Relaxed structures from a DFT study of the reaction O-Si(SiCl3)Cl2* + N2H4 → O-Si(SiCl3)Cl(NHNH2)* + HCl (co-reactant's ligand exchange; following O-H* + Si2Cl6 → O-Si(SiCl3)Cl2* + HCl; the grafted Si is bonded to one O of the surface; SiCl3 = trichlorosilyl) on α-cristobalite SiO2(101) with 4.9 single silanols per nm²

They can include metastable forms, forms that only their symmetry keeps from distorting, and reference structures, such as a clean host or a free molecule. Many lattices were held, and may come from another functional. Learned potentials proposed many of the starting structures, and made any amorphous part.

A slab (5 Cl, 15 H, 64 O and 34 Si atoms), relaxed in r2SCAN+rVV10 with the first 40 atoms held:
118
Lattice="12.8567 0 0 -2.0524 12.6918 0 0 0 25" pbc="T T F"
H 7.08 2.814 6
H 3.353 5.987 6
H -0.375 9.16 6
H 8.755 12.333 6
H 1.73 0.184 6.474
H 10.859 3.357 6.474
H 7.132 6.53 6.474
H 3.405 9.703 6.474
O 5.86 1.102 7.332
O 2.133 4.275 7.332
O 11.262 7.448 7.332
O 7.535 10.621 7.332
Si 6.589 2.542 7.355
Si 2.862 5.715 7.355
Si -0.866 8.888 7.355
Si 8.264 12.061 7.355
Si 2.254 0.294 7.843
O 9.266 0.518 7.774
Si 11.383 3.467 7.843
O 5.539 3.691 7.774
Si 7.656 6.64 7.843
O 1.812 6.864 7.774
Si 3.929 9.813 7.843
O 10.942 10.037 7.774
O 0 2.816 7.898
O 9.129 5.989 7.898
O 5.402 9.162 7.898
O 1.675 12.335 7.898
Si 5.232 0.017 8.345
O 2.383 1.84 8.29
Si 1.505 3.19 8.345
O 11.512 5.013 8.29
Si 10.634 6.363 8.345
O 7.785 8.186 8.29
Si 6.907 9.536 8.345
O 4.058 11.358 8.29
O 7.806 2.577 8.414
O 4.078 5.75 8.414
O 0.351 8.923 8.414
O 9.48 12.096 8.414
Si 9.107 1.721 8.846
Si 5.376 4.893 8.845
O 10.409 2.677 8.868
O 6.682 5.844 8.868
Si 1.652 8.066 8.856
O 2.955 9.023 8.865
Si 10.776 11.238 8.85
O -0.773 12.189 8.868
O 5.276 0.642 9.832
O 1.532 3.812 9.838
O 10.675 6.989 9.832
O 6.927 10.173 9.83
O 8.92 1.14 10.341
O 5.155 4.294 10.329
O 10.532 10.667 10.339
O 1.477 7.498 10.356
Si 4.621 0.377 11.278
O 0.126 2.122 11.266
Si 0.896 3.548 11.297
O 9.253 5.331 11.281
Si 10.053 6.74 11.296
O 5.562 8.477 11.287
Si 6.313 9.906 11.295
O 1.774 11.663 11.253
O 3.607 1.586 11.621
O 9.034 7.943 11.642
O -0.117 4.747 11.668
O 5.276 11.095 11.66
Si 5.708 4.486 11.834
Si 11.095 10.827 11.848
Si 9.447 1.339 11.856
Si 1.995 7.69 11.883
O -0.297 10.165 11.941
O 7.171 3.817 11.983
O 10.902 0.68 12.063
O 3.468 7.059 12.071
O 5.854 6.039 12.227
O 9.571 2.897 12.262
Si 8.689 4.249 12.336
O 2.096 9.249 12.293
Si 1.211 10.594 12.345
O -1.606 12.386 12.263
O 5.784 0.386 12.406
Si 12.44 1.06 12.369
O 2.065 3.522 12.421
O 11.218 6.731 12.412
Si 5.008 7.413 12.387
O 7.497 9.952 12.395
Si 5.081 12.264 12.75
O 8.388 0.584 12.817
Si 3.42 2.718 12.762
O 4.689 3.715 12.833
Si -0.298 5.9 12.804
O 0.966 6.898 12.839
Si 8.803 9.077 12.776
O 10.085 10.061 12.851
O 8.836 4.947 13.806
O 1.323 11.21 13.839
O 12.54 1.701 13.859
O 5.156 8.006 13.884
H 1.02 12.11 14
H 0.554 1.93 14.204
O 3.19 1.985 14.204
H 6.045 8.182 14.217
O 8.45 8.384 14.204
O 4.929 11.611 14.226
O -0.423 5.267 14.287
H 11.728 4.63 14.434
H 8.885 7.547 14.404
H 8.457 4.456 14.544
H 3.908 2.022 14.843
Cl 6.768 2.665 15.302
Cl 9.884 1.599 15.659
Si 5.053 11.872 15.804
Si 7.974 1.295 16.281
Cl 6.225 10.443 16.638
Cl 3.205 11.857 16.654
Cl 7.856 1.672 18.275

A slab (4 Cl, 18 H, 2 N, 64 O and 34 Si atoms), relaxed in r2SCAN+rVV10 with the first 40 atoms held:
122
Lattice="12.8567 0 0 -2.0524 12.6918 0 0 0 25" pbc="T T F"
H 7.08 2.814 6
H 3.353 5.987 6
H -0.375 9.16 6
H 8.755 12.333 6
H 1.73 0.184 6.474
H 10.859 3.357 6.474
H 7.132 6.53 6.474
H 3.405 9.703 6.474
O 5.86 1.102 7.332
O 2.133 4.275 7.332
O 11.262 7.448 7.332
O 7.535 10.621 7.332
Si 6.589 2.542 7.355
Si 2.862 5.715 7.355
Si -0.866 8.888 7.355
Si 8.264 12.061 7.355
Si 2.254 0.294 7.843
O 9.266 0.518 7.774
Si 11.383 3.467 7.843
O 5.539 3.691 7.774
Si 7.656 6.64 7.843
O 1.812 6.864 7.774
Si 3.929 9.813 7.843
O 10.942 10.037 7.774
O 0 2.816 7.898
O 9.129 5.989 7.898
O 5.402 9.162 7.898
O 1.675 12.335 7.898
Si 5.232 0.017 8.345
O 2.383 1.84 8.29
Si 1.505 3.19 8.345
O 11.512 5.013 8.29
Si 10.634 6.363 8.345
O 7.785 8.186 8.29
Si 6.907 9.536 8.345
O 4.058 11.358 8.29
O 7.806 2.577 8.414
O 4.078 5.75 8.414
O 0.351 8.923 8.414
O 9.48 12.096 8.414
Si 10.78 11.239 8.85
Si 9.109 1.723 8.851
O 10.41 2.677 8.865
Si 5.377 4.894 8.86
O 6.682 5.847 8.864
Si 1.644 8.064 8.852
O 2.955 9.014 8.869
O -0.772 12.193 8.867
O 5.254 0.644 9.831
O 1.544 3.839 9.819
O 10.681 7.013 9.816
O 6.927 10.118 9.854
O 1.377 7.499 10.339
O 10.567 10.672 10.346
O 8.941 1.165 10.36
O 5.19 4.338 10.367
O 0.122 2.139 11.216
O 9.194 5.352 11.201
Si 10.001 6.757 11.247
Si 4.603 0.379 11.279
Si 0.881 3.57 11.258
Si 6.292 9.899 11.323
O 1.785 11.645 11.265
O 5.476 8.51 11.381
O 3.574 1.575 11.624
O -0.164 4.751 11.599
O 8.992 7.972 11.576
O 5.308 11.152 11.616
Si 9.436 1.402 11.885
Si 5.659 4.539 11.909
Si 1.913 7.644 11.86
Si 11.089 10.865 11.866
O 3.374 6.982 11.95
O -0.302 10.221 12.04
O 10.899 0.779 12.146
O 7.143 3.939 12.134
O 9.54 2.966 12.269
O 5.748 6.088 12.347
O 2.056 9.199 12.296
O -1.636 12.425 12.267
O 5.779 0.411 12.39
Si 12.457 1.121 12.371
O 2.041 3.592 12.387
Si 8.685 4.333 12.361
O 11.151 6.751 12.384
Si 4.85 7.439 12.44
O 7.462 9.914 12.447
Si 1.235 10.585 12.368
Si -0.395 5.875 12.745
Si 5.081 12.294 12.728
O 8.376 0.628 12.832
Si 3.352 2.718 12.754
O 4.633 3.698 12.842
O 0.882 6.86 12.837
Si 8.809 9.067 12.754
O 10.051 10.095 12.837
O -0.153 1.823 13.825
O 8.915 5.065 13.806
O 1.396 11.293 13.828
O 4.719 8.019 13.923
H 0.761 1.791 14.147
H 8.711 7.323 14.144
O 2.982 2.013 14.177
H 9.816 4.996 14.16
O -0.764 5.144 14.155
O 8.659 8.289 14.18
O 4.888 11.579 14.166
H -0.417 4.252 14.291
H 3.403 1.168 14.376
H 5.346 8.555 14.471
H 1.993 10.896 14.471
Cl 6.687 2.427 15.377
H 7.26 8.848 15.41
Cl 9.898 1.604 15.721
Si 5.307 11.68 15.722
N 6.377 9.21 15.775
N 6.547 10.589 16.094
Si 7.993 1.163 16.302
H 6.119 8.688 16.609
Cl 3.536 11.264 16.714
H 7.26 10.793 16.783
Cl 7.869 1.427 18.323

A slab (4 Cl, 18 H, 2 N, 64 O and 34 Si atoms), relaxed in r2SCAN+rVV10 with the first 40 atoms held:
122
Lattice="12.8567 0 0 -2.0524 12.6918 0 0 0 25" pbc="T T F"
H 7.08 2.814 6
H 3.353 5.987 6
H -0.375 9.16 6
H 8.755 12.333 6
H 1.73 0.184 6.474
H 10.859 3.357 6.474
H 7.132 6.53 6.474
H 3.405 9.703 6.474
O 5.86 1.102 7.332
O 2.133 4.275 7.332
O 11.262 7.448 7.332
O 7.535 10.621 7.332
Si 6.589 2.542 7.355
Si 2.862 5.715 7.355
Si -0.866 8.888 7.355
Si 8.264 12.061 7.355
Si 2.254 0.294 7.843
O 9.266 0.518 7.774
Si 11.383 3.467 7.843
O 5.539 3.691 7.774
Si 7.656 6.64 7.843
O 1.812 6.864 7.774
Si 3.929 9.813 7.843
O 10.942 10.037 7.774
O 0 2.816 7.898
O 9.129 5.989 7.898
O 5.402 9.162 7.898
O 1.675 12.335 7.898
Si 5.232 0.017 8.345
O 2.383 1.84 8.29
Si 1.505 3.19 8.345
O 11.512 5.013 8.29
Si 10.634 6.363 8.345
O 7.785 8.186 8.29
Si 6.907 9.536 8.345
O 4.058 11.358 8.29
O 7.806 2.577 8.414
O 4.078 5.75 8.414
O 0.351 8.923 8.414
O 9.48 12.096 8.414
Si 9.11 1.723 8.847
O 10.41 2.678 8.864
Si 5.377 4.892 8.857
O 6.68 5.848 8.866
Si 1.648 8.067 8.856
O 2.957 9.016 8.868
Si 10.777 11.238 8.853
O -0.773 12.189 8.867
O 5.261 0.626 9.838
O 1.539 3.834 9.823
O 10.666 7.011 9.819
O 6.93 10.142 9.838
O 10.537 10.676 10.347
O 8.939 1.162 10.35
O 5.184 4.327 10.361
O 1.425 7.518 10.36
O 0.107 2.142 11.226
O 9.154 5.373 11.207
Si 9.971 6.772 11.25
Si 4.588 0.379 11.281
Si 0.871 3.571 11.262
O 5.447 8.535 11.321
Si 6.263 9.934 11.288
O 1.728 11.669 11.274
O 3.583 1.606 11.589
O -0.165 4.765 11.593
O 8.97 7.992 11.576
O 5.278 11.186 11.562
Si 9.422 1.413 11.875
Si 5.647 4.534 11.903
Si 1.891 7.697 11.902
Si 11.043 10.856 11.875
O -0.349 10.208 12.033
O 10.879 0.784 12.15
O 7.125 3.935 12.147
O 3.361 7.067 12.104
O 9.535 2.98 12.243
O 5.742 6.099 12.297
O 2.01 9.248 12.35
O -1.669 12.418 12.276
O 5.745 0.391 12.416
Si 12.436 1.121 12.378
O 2.027 3.591 12.395
Si 8.669 4.338 12.364
O 11.123 6.749 12.387
Si 4.889 7.467 12.414
O 7.418 9.95 12.419
Si 1.168 10.634 12.4
Si 3.344 2.715 12.746
Si -0.416 5.882 12.742
Si 5.074 12.3 12.711
O 8.343 0.661 12.811
O 4.607 3.723 12.846
O 0.847 6.888 12.842
Si 8.741 9.078 12.76
O 10.003 10.088 12.847
O -0.181 1.827 13.832
O 8.901 5.043 13.818
O 1.313 11.356 13.841
O 4.969 8.104 13.91
O 3.005 1.954 14.148
O 4.986 11.528 14.125
H 3.3 1.034 14.216
H 0.729 1.787 14.164
H 9.802 4.98 14.17
O -0.766 5.142 14.152
H 8.687 7.38 14.22
O 8.443 8.313 14.161
H -0.44 4.24 14.267
H 5.843 8.32 14.265
H 1.743 10.812 14.569
H 3.462 9.62 14.983
Cl 6.46 2.347 15.411
N 2.822 10.044 15.659
Si 5.038 11.587 15.742
Cl 9.607 1.435 15.965
H 2.624 9.315 16.34
Cl 6.459 10.225 16.298
Si 7.663 1.05 16.431
N 3.513 11.113 16.356
H 2.851 11.851 16.565
Cl 7.379 1.308 18.432

A slab (4 Cl, 18 H, 2 N, 64 O and 34 Si atoms), relaxed in r2SCAN+rVV10 with the first 40 atoms held:
122
Lattice="12.8567 0 0 -2.0524 12.6918 0 0 0 25" pbc="T T F"
H 7.08 2.814 6
H 3.353 5.987 6
H -0.375 9.16 6
H 8.755 12.333 6
H 1.73 0.184 6.474
H 10.859 3.357 6.474
H 7.132 6.53 6.474
H 3.405 9.703 6.474
O 5.86 1.102 7.332
O 2.133 4.275 7.332
O 11.262 7.448 7.332
O 7.535 10.621 7.332
Si 6.589 2.542 7.355
Si 2.862 5.715 7.355
Si -0.866 8.888 7.355
Si 8.264 12.061 7.355
Si 2.254 0.294 7.843
O 9.266 0.518 7.774
Si 11.383 3.467 7.843
O 5.539 3.691 7.774
Si 7.656 6.64 7.843
O 1.812 6.864 7.774
Si 3.929 9.813 7.843
O 10.942 10.037 7.774
O 0 2.816 7.898
O 9.129 5.989 7.898
O 5.402 9.162 7.898
O 1.675 12.335 7.898
Si 5.232 0.017 8.345
O 2.383 1.84 8.29
Si 1.505 3.19 8.345
O 11.512 5.013 8.29
Si 10.634 6.363 8.345
O 7.785 8.186 8.29
Si 6.907 9.536 8.345
O 4.058 11.358 8.29
O 7.806 2.577 8.414
O 4.078 5.75 8.414
O 0.351 8.923 8.414
O 9.48 12.096 8.414
Si 9.109 1.722 8.849
O 10.409 2.678 8.865
Si 5.378 4.891 8.855
O 6.679 5.849 8.866
Si 1.65 8.066 8.854
O 2.956 9.018 8.868
Si 10.777 11.238 8.853
O -0.773 12.19 8.867
O 5.25 0.63 9.84
O 1.534 3.847 9.815
O 10.664 7.013 9.819
O 6.922 10.158 9.833
O 10.544 10.671 10.347
O 8.939 1.155 10.351
O 5.192 4.311 10.354
O 1.44 7.504 10.356
O 0.125 2.14 11.22
O 9.17 5.365 11.21
Si 4.59 0.387 11.291
Si 0.869 3.58 11.254
Si 9.978 6.77 11.252
O 5.455 8.537 11.301
Si 6.264 9.942 11.286
O 1.74 11.671 11.282
O 3.583 1.608 11.622
O -0.178 4.763 11.589
O 8.969 7.983 11.585
O 5.274 11.181 11.594
Si 9.432 1.4 11.875
Si 5.665 4.524 11.891
Si 1.909 7.683 11.895
Si 11.055 10.852 11.873
O -0.335 10.207 12.034
O 10.894 0.779 12.138
O 7.14 3.92 12.145
O 3.383 7.064 12.111
O 9.547 2.968 12.239
O 5.773 6.093 12.258
O 2.03 9.238 12.329
O -1.658 12.413 12.271
O 5.755 0.408 12.42
Si 12.452 1.12 12.373
O 2.037 3.628 12.37
Si 8.684 4.326 12.362
O 11.132 6.759 12.387
Si 4.92 7.457 12.391
O 7.428 9.96 12.407
Si 1.184 10.62 12.395
Si -0.411 5.883 12.739
Si 5.075 12.308 12.736
O 8.364 0.644 12.822
Si 3.34 2.747 12.75
O 4.622 3.731 12.844
O 0.864 6.876 12.833
Si 8.743 9.083 12.756
O 10.016 10.077 12.845
O -0.162 1.827 13.823
O 8.914 5.024 13.82
O 1.337 11.312 13.85
O 5.049 8.082 13.89
H 0.753 1.803 14.146
O -0.77 5.15 14.149
O 2.932 2.056 14.167
H 9.822 4.979 14.158
H 5.943 8.219 14.235
O 8.407 8.337 14.161
O 4.955 11.559 14.16
H -0.419 4.261 14.287
H 8.712 7.427 14.267
H 3.349 1.221 14.415
H 1.901 10.835 14.51
H 3.361 9.219 14.903
N 3.185 10.01 15.521
Si 4.478 11.147 15.634
Cl 6.251 1.99 15.668
Cl 6.07 10.359 16.657
Si 5.763 0.351 16.779
N 2.657 9.516 16.77
Cl 3.715 0.287 16.944
H 2.007 10.206 17.131
H 3.405 9.39 17.45
Cl 6.54 0.54 18.648

A slab (4 Cl, 18 H, 2 N, 64 O and 34 Si atoms), relaxed in r2SCAN+rVV10 with the first 40 atoms held:
122
Lattice="12.8567 0 0 -2.0524 12.6918 0 0 0 25" pbc="T T F"
H 7.08 2.814 6
H 3.353 5.987 6
H -0.375 9.16 6
H 8.755 12.333 6
H 1.73 0.184 6.474
H 10.859 3.357 6.474
H 7.132 6.53 6.474
H 3.405 9.703 6.474
O 5.86 1.102 7.332
O 2.133 4.275 7.332
O 11.262 7.448 7.332
O 7.535 10.621 7.332
Si 6.589 2.542 7.355
Si 2.862 5.715 7.355
Si -0.866 8.888 7.355
Si 8.264 12.061 7.355
Si 2.254 0.294 7.843
O 9.266 0.518 7.774
Si 11.383 3.467 7.843
O 5.539 3.691 7.774
Si 7.656 6.64 7.843
O 1.812 6.864 7.774
Si 3.929 9.813 7.843
O 10.942 10.037 7.774
O 0 2.816 7.898
O 9.129 5.989 7.898
O 5.402 9.162 7.898
O 1.675 12.335 7.898
Si 5.232 0.017 8.345
O 2.383 1.84 8.29
Si 1.505 3.19 8.345
O 11.512 5.013 8.29
Si 10.634 6.363 8.345
O 7.785 8.186 8.29
Si 6.907 9.536 8.345
O 4.058 11.358 8.29
O 7.806 2.577 8.414
O 4.078 5.75 8.414
O 0.351 8.923 8.414
O 9.48 12.096 8.414
Si 9.109 1.722 8.85
O 10.409 2.679 8.865
Si 5.379 4.891 8.852
O 6.679 5.85 8.866
Si 1.65 8.066 8.852
O 2.955 9.019 8.868
Si 10.779 11.238 8.855
O -0.773 12.192 8.867
O 5.229 0.638 9.838
O 1.534 3.854 9.811
O 10.663 7.017 9.819
O 6.918 10.163 9.831
O 5.197 4.298 10.345
O 1.449 7.485 10.348
O 8.943 1.154 10.352
O 10.564 10.669 10.351
O 0.12 2.161 11.224
O 9.162 5.39 11.221
Si 4.583 0.421 11.302
Si 0.866 3.599 11.25
Si 9.977 6.79 11.254
O 5.435 8.575 11.319
Si 6.256 9.972 11.287
O 1.738 11.704 11.326
O 3.584 1.647 11.641
O -0.18 4.787 11.577
O 8.976 8.01 11.585
O 5.277 11.22 11.588
Si 9.441 1.411 11.873
Si 5.675 4.537 11.875
Si 1.919 7.683 11.884
Si 11.071 10.866 11.88
O 10.902 0.789 12.143
O 7.144 3.925 12.146
O 3.388 7.058 12.125
O -0.322 10.223 12.07
O 9.558 2.983 12.219
O 5.797 6.115 12.198
O 2.047 9.24 12.288
O -1.647 12.431 12.261
O 5.771 0.466 12.404
Si 12.459 1.133 12.375
O 2.029 3.658 12.37
Si 8.687 4.335 12.362
O 11.132 6.778 12.389
Si 4.927 7.461 12.383
O 7.426 9.988 12.404
Si 1.206 10.623 12.422
Si -0.409 5.901 12.733
Si 5.073 12.346 12.732
O 8.377 0.665 12.833
Si 3.341 2.795 12.762
O 4.621 3.783 12.843
O 0.867 6.894 12.834
Si 8.742 9.114 12.752
O 10.019 10.102 12.849
O -0.15 1.832 13.827
O 8.918 5.013 13.828
O 5.08 8.032 13.903
O 1.389 11.243 13.898
O -0.759 5.166 14.145
O 4.899 11.594 14.148
H 0.763 1.8 14.154
O 2.926 2.151 14.195
H 9.825 4.965 14.165
H 5.983 8.23 14.191
O 8.388 8.369 14.156
H -0.396 4.282 14.285
H 8.728 7.475 14.284
H 1.995 10.767 14.524
H 3.474 1.478 14.616
H 3.269 8.926 14.851
Cl 6.386 2.275 15.485
N 3.017 9.642 15.533
Si 4.981 11.433 15.749
H 2.347 9.25 16.188
N 4.195 10.01 16.25
Cl 6.908 11.29 16.404
H 4.711 9.236 16.65
Si 6.053 0.645 16.672
Cl 4.017 0.358 16.771
Cl 6.716 1.034 18.557

A slab (4 Cl, 18 H, 2 N, 64 O and 34 Si atoms), relaxed in r2SCAN+rVV10 with the first 40 atoms held:
122
Lattice="12.8567 0 0 -2.0524 12.6918 0 0 0 25" pbc="T T F"
H 7.08 2.814 6
H 3.353 5.987 6
H -0.375 9.16 6
H 8.755 12.333 6
H 1.73 0.184 6.474
H 10.859 3.357 6.474
H 7.132 6.53 6.474
H 3.405 9.703 6.474
O 5.86 1.102 7.332
O 2.133 4.275 7.332
O 11.262 7.448 7.332
O 7.535 10.621 7.332
Si 6.589 2.542 7.355
Si 2.862 5.715 7.355
Si -0.866 8.888 7.355
Si 8.264 12.061 7.355
Si 2.254 0.294 7.843
O 9.266 0.518 7.774
Si 11.383 3.467 7.843
O 5.539 3.691 7.774
Si 7.656 6.64 7.843
O 1.812 6.864 7.774
Si 3.929 9.813 7.843
O 10.942 10.037 7.774
O 0 2.816 7.898
O 9.129 5.989 7.898
O 5.402 9.162 7.898
O 1.675 12.335 7.898
Si 5.232 0.017 8.345
O 2.383 1.84 8.29
Si 1.505 3.19 8.345
O 11.512 5.013 8.29
Si 10.634 6.363 8.345
O 7.785 8.186 8.29
Si 6.907 9.536 8.345
O 4.058 11.358 8.29
O 7.806 2.577 8.414
O 4.078 5.75 8.414
O 0.351 8.923 8.414
O 9.48 12.096 8.414
Si 9.109 1.723 8.85
O 10.41 2.678 8.865
Si 5.377 4.891 8.856
O 6.679 5.848 8.866
Si 1.649 8.067 8.854
O 2.956 9.017 8.867
Si 10.779 11.238 8.855
O -0.773 12.192 8.866
O 5.254 0.645 9.829
O 1.531 3.84 9.819
O 10.669 7.008 9.82
O 6.916 10.144 9.84
O 8.934 1.167 10.356
O 5.183 4.316 10.355
O 1.437 7.511 10.358
O 10.56 10.675 10.353
O 0.086 2.161 11.225
O 9.145 5.379 11.208
Si 9.966 6.777 11.246
Si 4.574 0.399 11.269
Si 0.855 3.587 11.255
O 5.435 8.546 11.333
Si 6.254 9.944 11.295
O 1.73 11.679 11.252
O 3.561 1.618 11.583
O -0.176 4.788 11.581
O 8.967 8.004 11.555
O 5.272 11.195 11.584
Si 9.41 1.417 11.885
Si 5.642 4.526 11.897
Si 1.893 7.703 11.9
Si 11.049 10.872 11.886
O 3.359 7.072 12.137
O -0.338 10.246 12.086
O 10.868 0.793 12.162
O 7.12 3.929 12.15
O 9.527 2.986 12.25
O 5.743 6.094 12.272
O 2.019 9.257 12.329
O -1.682 12.436 12.277
O 5.737 0.429 12.396
Si 12.425 1.14 12.384
O 2.013 3.616 12.385
Si 8.66 4.343 12.364
O 11.11 6.76 12.391
Si 4.896 7.461 12.417
O 7.416 9.954 12.42
Si 1.195 10.653 12.4
Si 3.322 2.731 12.738
Si -0.423 5.897 12.738
Si 8.741 9.082 12.749
Si 5.048 12.323 12.719
O 8.335 0.663 12.826
O 4.596 3.726 12.841
O 0.837 6.909 12.84
O 10.003 10.092 12.845
O -0.183 1.849 13.832
O 8.89 5.059 13.814
O 1.4 11.37 13.835
O 5.019 8.067 13.926
O 2.942 1.987 14.137
O -0.759 5.153 14.148
O 8.446 8.293 14.138
O 4.874 11.574 14.139
H 0.73 1.805 14.158
H 9.788 4.991 14.171
H 8.69 7.358 14.177
H 5.912 8.256 14.248
H 3.323 1.11 14.289
H -0.435 4.249 14.257
H 2.025 10.924 14.478
H 3.19 9.072 14.995
N 2.932 9.882 15.56
Si 5.191 11.398 15.707
Cl 5.693 1.913 15.891
Cl 7.053 10.625 16.075
Cl 8.986 1.822 16.157
H 2.19 9.61 16.198
N 4.061 10.283 16.335
Si 7.263 0.841 16.646
H 4.389 9.576 16.982
Cl 7.105 0.771 18.679
